Relaxed structures from a DFT study of N on O's site next to Y on Zr's site in ZrO2 (P21/c)

They can include metastable forms and reference structures, such as a clean host or a free molecule. Learned potentials proposed many of the starting structures, and made any amorphous part.

A periodic cell (NO95YZr47, charge +4), relaxed in r2SCAN:
144
Lattice="-4.2817 -10.4501 -5.2588 4.2817 -10.4501 5.2588 -11.1779 5.2251 5.2588" pbc="T T T"
Zr -3.362 -10.205 -3.712
O -4.961 -9.106 -2.737
O -4.477 -11.801 -2.485
O -4.452 -6.553 -2.54
O -7.756 -9.557 -1.876
O -2.619 -14.802 -1.826
O -2.612 -9.526 -1.832
Zr -6.047 -10.664 -1.532
Zr -6.11 -5.51 -1.549
Zr -3.797 -13.283 -1.072
Zr -8.99 -8.078 -1.104
Zr -3.83 -8.037 -1.108
O -2.064 -17.466 -0.847
O -7.245 -12.154 -0.809
O -2.082 -12.185 -0.786
O -7.281 -6.958 -0.797
O -12.465 -6.919 -0.794
O -2.151 -6.789 -0.785
O -5.376 -14.412 -0.105
O -0.226 -14.382 -0.115
O -10.562 -9.179 -0.099
O -5.388 -9.187 -0.138
O -0.304 -9.13 -0.121
O -10.55 -3.951 -0.119
O -5.522 -4.003 -0.068
O -0.286 -3.968 -0.143
O -0.101 -19.498 -0.015
O -4.909 -11.724 0.116
O -10.101 -6.513 0.117
O -4.934 -6.49 0.096
O 0.092 -1.311 0.137
O -3.058 -3.473 0.617
O -3.042 -13.96 0.825
O -8.188 -8.775 0.752
O -3.079 -8.675 0.793
O -13.278 -3.507 0.81
O -8.243 -3.515 0.817
Zr -1.345 -18.084 1.098
Zr -1.356 -12.851 1.108
Zr -6.487 -12.84 1.098
Zr -11.661 -7.625 1.113
Zr -6.501 -7.634 1.094
Zr -1.4 -7.537 1.092
Zr -11.605 -2.405 1.11
Zr -1.278 -2.469 1.221
Zr -6.575 -2.422 1.186
Zr 0.885 -15.538 1.423
Zr -4.274 -15.465 1.531
Zr -9.404 -10.215 1.539
Zr -4.256 -10.229 1.491
Zr 0.64 -10.117 1.493
Zr -9.417 -5.04 1.53
Zr -4.269 -5.011 1.542
Zr 0.931 -5.028 1.535
Zr -4.25 0.22 1.544
O -2.518 -0.935 1.715
O -2.538 -16.58 1.812
O -2.514 -11.301 1.797
O -12.865 -6.13 1.846
O -2.543 -6.057 1.835
O -7.705 -11.367 1.861
O -7.736 -6.215 1.911
O -7.673 -0.889 1.858
O -5.836 -14.335 2.517
O -10.986 -9.102 2.523
O -5.814 -9.094 2.495
O -0.796 -9.049 2.496
O -10.962 -3.914 2.527
O -5.829 -3.891 2.532
O -0.653 -3.888 2.537
O -5.832 1.336 2.526
O -0.574 -14.376 2.57
O -5.356 -17.02 2.748
O -5.34 -11.791 2.731
O -0.207 -6.553 2.74
O -5.332 -6.542 2.718
O -10.49 -11.755 2.755
O -0.245 -11.79 2.768
O -10.521 -6.57 2.763
O -10.447 -1.411 2.751
O -5.353 -1.342 2.766
O 1.89 -14.325 3.3
O 1.511 -9.667 3.323
O -8.655 -14.799 3.427
O -3.491 -14.794 3.426
O -3.528 -9.588 3.431
O -8.584 -9.45 3.402
O -8.604 -4.334 3.396
O -3.45 -4.274 3.372
O -8.634 0.887 3.459
Zr -6.928 -15.896 3.736
Zr -12.08 -10.668 3.713
Zr -6.898 -10.662 3.693
Zr -1.852 -10.643 3.749
Zr -12.097 -5.446 3.721
Zr -11.892 -0.332 3.742
O 2.158 -12.325 3.794
Zr -6.919 -5.454 3.751
Zr -1.764 -5.436 3.753
Zr -6.915 -0.219 3.773
Zr -4.697 -13.292 4.143
Zr -9.747 -13.23 4.148
Zr -4.645 -8.023 4.114
Zr -9.834 2.398 4.146
Zr 0.455 -8.058 4.151
Zr -9.841 -8.037 4.165
Zr -9.786 -2.909 4.165
Zr -4.676 -2.823 4.159
Zr 0.079 -13.256 4.28
O -2.941 -6.95 4.437
O -2.937 -12.222 4.454
O -8.111 -12.095 4.508
O -8.116 -1.756 4.466
O -8.224 -6.762 4.74
O -6.236 -9.168 5.122
O -6.247 -3.974 5.141
O -1.101 -9.202 5.151
O -10.941 -11.682 5.348
O -5.741 -6.53 5.318
O -5.755 -11.708 5.365
O -0.676 -11.746 5.411
O -10.949 -6.464 5.42
O -0.618 -6.516 5.377
O -10.899 -1.298 5.369
O -5.786 -1.272 5.392
O -9.04 -8.798 6.007
O 1.267 -8.781 6.005
O -3.916 -8.729 6.044
O -3.902 -3.526 6.038
O -9.046 -3.675 6.059
O -9.124 1.737 6.051
Zr -7.223 -7.785 6.267
Zr -2.199 -7.625 6.374
Zr -7.338 -2.392 6.352
Zr -5.049 -10.251 6.767
Zr -5.101 -5.014 6.756
O -3.415 -6.139 7.089
O -8.557 -0.911 7.072
O -8.555 -11.315 7.166
O -6.621 -3.805 7.74
O -6.619 -9.214 7.765
O -6.403 -6.589 7.858
N -8.688 -8.012 8.264
Y -7.707 -5.169 9.046

A periodic cell (NO95YZr47, charge +3, net moment 1 μB), relaxed in r2SCAN:
144
Lattice="-4.2817 -10.4501 -5.2588 4.2817 -10.4501 5.2588 -11.1779 5.2251 5.2588" pbc="T T T"
Zr -3.353 -10.219 -3.744
O -4.964 -9.114 -2.769
O -4.577 -11.821 -2.523
O -4.451 -6.565 -2.515
O -7.772 -9.55 -1.961
O -2.53 -4.322 -1.863
O -2.581 -14.805 -1.825
O -2.651 -9.589 -1.847
Zr -6.015 -10.597 -1.48
Zr -6.058 -5.462 -1.522
Zr -3.787 -13.308 -1.068
Zr -8.968 -8.05 -1.085
Zr -3.794 -8.046 -1.097
O -7.222 -12.144 -0.938
O -2.116 -12.17 -0.791
O -2.077 -6.974 -0.822
O -12.438 -6.928 -0.808
O -7.267 -6.937 -0.771
O -2.109 -17.407 -0.716
O -0.13 -19.557 -0.123
O -5.392 -14.415 -0.118
O -0.214 -14.389 -0.13
O -10.554 -9.185 -0.11
O -5.394 -9.182 -0.124
O -0.247 -9.195 -0.111
O -10.546 -3.966 -0.129
O -5.422 -4.01 -0.066
O -0.251 -3.972 -0.095
O -0.01 -1.319 0.011
O -4.917 -11.709 0.11
O -10.082 -6.518 0.111
O -4.903 -6.515 0.117
O -8.181 -8.774 0.747
O -3.046 -13.992 0.795
O -3.061 -8.718 0.8
O -13.316 -3.517 0.811
O -8.226 -3.527 0.773
O -2.986 -3.364 0.847
Zr -1.199 -17.998 1.117
Zr -6.47 -12.837 1.089
Zr -1.344 -12.841 1.104
Zr -11.649 -7.637 1.104
Zr -6.495 -7.603 1.111
Zr -1.346 -7.614 1.085
Zr -11.598 -2.394 1.107
Zr -6.547 -2.434 1.096
Zr -1.19 -2.633 1.204
O -2.456 -0.749 1.425
Zr -4.248 -15.479 1.532
Zr 0.958 -15.416 1.54
Zr 0.874 -10.251 1.533
Zr -9.399 -10.236 1.522
Zr -4.255 -10.229 1.534
Zr 0.977 -5.072 1.523
Zr -9.417 -5.021 1.522
Zr -4.25 -4.994 1.526
Zr -4.555 0.202 1.603
O -2.585 -11.354 1.831
O -7.678 -11.344 1.803
O -12.894 -6.159 1.824
O -2.503 -6.065 1.794
O -7.674 -0.875 1.831
O -2.584 -16.721 1.861
O -7.726 -6.173 1.875
O -0.712 -14.379 2.464
O -5.818 -14.327 2.496
O -10.987 -9.127 2.506
O -5.825 -9.084 2.514
O -0.671 -9.097 2.51
O -10.988 -3.909 2.517
O -5.811 -3.856 2.527
O -5.923 1.368 2.54
O -0.594 -3.959 2.566
O -5.362 -17.025 2.744
O -5.355 -11.784 2.734
O -0.284 -11.71 2.701
O -10.535 -6.576 2.735
O -0.195 -6.578 2.735
O -5.343 -6.529 2.737
O -10.477 -1.361 2.731
O -10.489 -11.803 2.75
O -5.367 -1.315 2.763
O 1.734 -9.412 3.306
O -8.628 -14.769 3.403
O -3.485 -14.809 3.411
O -8.614 -9.512 3.394
O -3.503 -9.545 3.44
O -8.614 -4.292 3.367
O -3.478 -4.333 3.424
O -8.679 0.881 3.453
Zr -6.92 -15.891 3.734
Zr -1.822 -10.661 3.725
Zr -6.909 -10.647 3.72
Zr -12.086 -5.457 3.733
Zr -1.788 -5.455 3.747
Zr -6.935 -5.432 3.737
Zr -12.067 -0.245 3.701
Zr -12.05 -10.669 3.752
Zr -6.998 -0.228 3.783
Zr -4.694 -13.29 4.125
Y 0.377 -13.263 4.11
Zr -9.751 -13.245 4.146
Zr 0.454 -8.006 4.07
Zr -9.845 2.41 4.13
Zr -9.836 -8.051 4.154
Zr -4.713 -8.042 4.155
Zr -9.852 -2.874 4.151
Zr -4.676 -2.827 4.15
O -2.967 -12.209 4.428
O -2.968 -6.95 4.442
O -8.085 -12.145 4.466
O -8.16 -1.719 4.492
O -8.193 -6.819 4.586
O -6.273 -9.163 5.146
O -6.24 -3.957 5.141
O -1.038 -9.124 5.184
O -10.904 -11.688 5.387
O -5.754 -11.713 5.362
O -0.725 -11.667 5.409
O -10.949 -6.503 5.37
O -5.791 -6.498 5.371
O -0.609 -6.515 5.367
O -10.921 -1.294 5.378
O -5.801 -1.282 5.373
N 1.995 -10.41 5.605
O 1.47 -9.181 5.908
O -9.036 -8.754 6.015
O -9.007 -3.644 5.989
O -3.907 -3.47 6.027
O -3.929 -8.716 6.061
O -9.115 1.729 6.055
Zr -2.238 -7.583 6.348
Zr -7.353 -2.421 6.34
Zr -7.371 -7.605 6.392
Zr -5.085 -5.001 6.748
Zr -5.123 -10.23 6.771
O -8.535 -11.366 7.079
O -3.383 -6.075 7.057
O -8.556 -0.964 7.125
O -8.726 -6.373 7.461
O -6.685 -9.089 7.778
O -6.684 -3.894 7.76
O -6.202 -6.513 7.976
Zr -7.708 -5.27 8.927

A periodic cell (NO95YZr47, charge +1, net moment 1 μB), relaxed in r2SCAN:
144
Lattice="-4.2817 -10.4501 -5.2588 4.2817 -10.4501 5.2588 -11.1779 5.2251 5.2588" pbc="T T T"
Zr -3.369 -10.222 -3.713
O -4.945 -9.091 -2.749
O -4.429 -11.762 -2.467
O -4.491 -6.566 -2.518
O -2.571 -14.787 -1.821
O -7.797 -9.561 -1.819
O -2.61 -9.554 -1.815
O -2.646 -4.36 -1.837
Zr -6.057 -10.655 -1.558
Zr -6.104 -5.482 -1.537
Zr -3.812 -13.288 -1.102
Zr -8.992 -8.068 -1.106
Zr -3.823 -8.051 -1.105
O -2.075 -17.408 -0.814
O -7.235 -12.177 -0.838
O -2.079 -12.188 -0.813
O -12.407 -6.957 -0.817
O -7.276 -6.955 -0.794
O -2.091 -6.956 -0.804
O -0.192 -4.006 -0.157
O -0.197 -19.551 -0.092
O -5.405 -14.407 -0.104
O -0.213 -14.383 -0.114
O -10.559 -9.184 -0.11
O -5.397 -9.179 -0.13
O -0.242 -9.183 -0.091
O -10.558 -3.954 -0.113
O -5.51 -3.996 -0.136
O -4.92 -11.72 0.119
O -10.082 -6.495 0.124
O -4.922 -6.502 0.109
O -3.167 -3.476 0.66
O -3.076 -13.947 0.807
O -8.212 -8.733 0.791
O -3.072 -8.705 0.817
O -13.338 -3.487 0.814
O -8.227 -3.506 0.805
Zr -1.341 -18.046 1.11
Zr -6.482 -12.832 1.094
Zr -1.373 -12.838 1.09
Zr -11.648 -7.619 1.112
Zr -6.494 -7.624 1.101
Zr -1.354 -7.602 1.105
Y -1.305 -2.471 1.146
Zr -11.618 -2.396 1.12
Zr -6.499 -2.407 1.103
Zr -4.281 -15.453 1.525
Zr 0.92 -15.466 1.519
Zr -9.401 -10.216 1.523
Zr -4.264 -10.231 1.506
Zr -9.408 -5.01 1.534
Zr -4.253 -4.993 1.494
Zr 0.93 -5.03 1.532
Zr -4.247 0.213 1.522
Zr 0.808 -10.213 1.555
O -2.551 -16.554 1.812
O -7.687 -11.334 1.828
O -2.554 -11.32 1.804
O -12.83 -6.1 1.821
O -2.514 -6.073 1.798
O -7.681 -0.898 1.833
O -2.519 -0.775 1.757
O -7.72 -6.168 1.88
O -0.714 -14.358 2.491
O -5.854 -14.324 2.516
O -10.971 -9.108 2.516
O -5.829 -9.101 2.507
O -0.666 -9.123 2.512
O -10.974 -3.891 2.532
O -5.824 -3.886 2.503
O -5.851 1.342 2.518
O -0.603 -3.958 2.583
O -5.362 -17.019 2.746
O -10.481 -11.793 2.74
O -5.353 -11.788 2.744
O -0.29 -11.806 2.738
O -5.355 -6.562 2.735
O -5.35 -1.345 2.736
O -10.507 -6.57 2.767
O -0.195 -6.599 2.751
O -10.492 -1.361 2.758
O -8.671 -14.803 3.434
O -3.529 -14.799 3.429
O -3.512 -9.573 3.437
O -8.607 -9.495 3.415
O -8.623 -4.31 3.409
O -3.466 -4.311 3.388
O -8.643 0.877 3.446
O 1.695 -9.594 3.451
N 2.182 -12.167 3.616
Zr -6.93 -15.896 3.739
Zr -12.058 -10.663 3.734
Zr -6.91 -10.656 3.713
Zr -1.812 -10.676 3.747
Zr -12.081 -5.446 3.739
Zr -6.922 -5.436 3.734
Zr -1.754 -5.442 3.731
Zr -12.075 -0.241 3.732
Zr -6.919 -0.223 3.738
Zr 0.301 -13.369 4.079
Zr -4.662 -8.04 4.132
Zr -4.671 -2.827 4.133
Zr -9.839 2.392 4.144
Zr -4.704 -13.289 4.153
Zr -9.779 -13.23 4.166
Zr 0.485 -8.056 4.173
Zr -9.838 -8.047 4.18
Zr -9.838 -2.856 4.169
O -2.955 -6.96 4.433
O -8.095 -12.152 4.458
O -2.982 -12.187 4.452
O -8.13 -1.737 4.475
O -8.205 -6.792 4.658
O -6.268 -9.154 5.14
O -1.111 -9.187 5.135
O -6.241 -3.96 5.128
O -5.766 -6.507 5.347
O -10.953 4.024 5.295
O -10.924 -11.698 5.371
O -5.778 -11.702 5.376
O -0.636 -11.744 5.351
O -10.942 -6.48 5.409
O -0.632 -6.498 5.372
O -10.926 -1.305 5.391
O -5.783 -1.269 5.367
O -9.024 -8.785 6.031
O -3.921 -3.488 6.046
O -3.937 -8.719 6.065
O 1.207 -8.679 6.076
O -9.022 -3.647 6.072
O -9.102 1.749 6.071
Zr -7.279 -7.709 6.322
Zr -7.345 -2.391 6.342
Zr -2.2 -7.631 6.36
Zr -5.08 -5.009 6.748
Zr -5.095 -10.247 6.792
O -8.543 -11.348 7.083
O -3.39 -6.106 7.065
O -8.544 -0.917 7.084
O -8.844 -6.545 7.552
O -6.684 -3.879 7.745
O -6.679 -9.127 7.766
O -6.256 -6.553 7.926
Zr -7.619 -5.273 9.021
